DFT results

orthorhombic FePd3Cu [Cmcm]
functional: DFT (PBEsol)
electronic density of states near the Fermi level (within about 0.2 eV): 0.553 states/eV per atom
near-EF spin polarization: -43.46 %
Hill shear modulus: 72.23 GPa
modulus of elasticity (Hill average): 192.7 GPa
largest local spin magnetic moment μ_spin: 3.237 μB
νH: 0.334

In2Al3P4Sb [Cm], neutral Al-on-P antisite (next to 1 Al and 3 In), 30-atom cell
functional: DFT (r2SCAN)
mean radial shift ⟨Δr⟩ of the defect's first neighbours (negative if inward): 0.100 Å
largest displacement magnitude among host-lattice atoms: 0.167 Å

monoclinic NiAu2Sn4 [C2/m], (001) face, 17.3 Å film
functional: r2SCAN+rVV10
calculated electronic band gap: 0.0 eV

rhombohedral Pt3Cu4 [R3], substitutional Zn on the Pt site (Zn_Pt), 16.7% Zn
functional: SCAN+rVV10
electronic density of states near the Fermi level (within about 0.4 eV): 0.432 states/eV per atom

rhombohedral TaMoS4 [R3m], substitutional Bi on the Ta site (Bi_Ta), 1 in 4
functional: PET-OMat-S (machine-learned potential)
remark: doubtful: it includes the strain energy of another functional's geometry
energy of substitution: 5.5 eV

InGa5TeS5 [Cm]
functional: r2SCAN+D3(BJ)
remark: doubtful
me*: 0.42 m_0

triclinic Ag3Br2Cl2 [P-1], (100) face, 7.8 Å film
functional: DFT (PBEsol)
calculated smallest valence-to-conduction band gap at the same k-point: 0.376 eV

monoclinic PdPtSi2S6 [Cm]
functional: sX-LDA
median of the optical transition energies: 6.518 eV